DFT results

- lithium orthotantalate (Li₃TaO₄) (space group P4̄2₁m): PET-OMat-S (machine-learned potential) energy difference ΔE with respect to the Pmn21 ordered configuration 70.37 meV per atom
- AgInS2 (space group Ama2): PET-OMAD-S (machine-learned potential) energy difference ΔE with respect to the Pmn21 ordered configuration -27.34 meV per atom